rubidium nickel fluoride (RbNi₂F₆) (Fd3̄m, cubic)
functional: r²SCAN+U
unscreened intraband plasma energy: 1.70 eV
lowest bulk plasmon energy: 1.54 eV
above-plasmon transparency window width: 6.73 eV
solar absorptivity of the opaque material: 69 %
fraction of daylight transmitted by a 10-nm-thick film: 95 %
interband ε2 averaged over 800–2500 nm: 2.5

Sr2MgAg (P4/mmm)
functional: r2SCAN
Im ε_inter at ħω = 3 eV: 5.1
Im ε_inter at ħω = 5 eV: 2.6

EuGdSe2 (R-3m)
functional: r²SCAN+rVV10
spectral width of the hyperbolic regime: 0.00 eV
interband ε2 averaged over 800–2500 nm: 8.4

Ni3Si4 (C2/m)
functional: r2SCAN
average volume per atom: 12.5 Å³/atom